Calculated properties

According to scalar-relativistic PBE0, an isolated pair of neutral Na and La atoms (lowest electronic state found, spin-unrestricted) (remark: unlike r2SCAN's) has a net unpaired electron count at an internuclear distance of 1 Å of 2 and a net unpaired electron count at an internuclear distance of 1.1 Å of 2.